Simulation summary

formula & symmetry & case & method & remark & result \\
\hline
C$_6$H$_2$Br$_2$N$_2$O & P2$_1$2$_1$2$_1$ & - & HSE06+D3 & - & theoretical band gap 2.9 eV \\
Li$_2$HgBr$_4$ & Aem2 & - & PBEsol+D3(BJ) & - & theoretical band gap 2.0 eV \\
LaAg$_2$GeSb & P4/nmm & - & DFT-LDA & doubtful: it includes the strain energy of another functional's geometry & formation energy -0.5 eV/atom \\
BeCN$_2$ & I-42d & ε$_{biax}$ = -0.75% in the (001) plane & GLLB-SC & doubtful: the differences between the cells may be largely numerical noise or rounding & mean electron effective mass 0.96 m_e \\
Ce$_2$Cu$_2$Cd & Immm & - & r²SCAN & doubtful: it includes the strain energy of another functional's geometry & formation energy -0.1 eV/atom \\
Mn3Pt5 & P2/m & -1% biaxial strain in the (001) plane & GGA-PBEsol & - & net magnetic moment 0.0 μB/atom \\
ordered Cd$_{0.25}$Hg$_{0.25}$Zn$_{0.5}$Te & Pm & - & Stillinger-Weber (force field) & - & volume 31 Å³/atom \\
Mn$_3$SeO$_8$ & P2 & - & r2SCAN-L & not the ground state & largest spin moment on one atom 2.753 μB \\
ordered Ti$_{0.25}$Zr$_{0.75}$SSe & P3m1 & - & MACE-MPA-0+D3(BJ) (machine-learned potential) & - & volume 23 Å³/atom \\
BaHfSb$_2$O$_8$ & C2/m & ε$_{biax}$ = +1.5% in the (001) plane & MACE-MPA-0+D3(BJ) (machine-learned potential) & - & volume 18 Å³/atom \\
Nb2Ru5Al & Pmmm & on the lattice of Nb2Ru5Co & r²SCAN & - & mean distance to the nearest neighbour 2.677 Å; mean distance from the Al site to its 12 nearest neighbours 2.732 Å \\
C8H10ClN3O & P-1 & at 1 GPa & PET-OMAD-S+D3(BJ) (machine-learned potential) & doubtful: it relaxed to a cell whose proportions differ from the given one's by over 8% & lowest optical phonon at the zone centre (negative if imaginary) 52.29 cm⁻¹ \\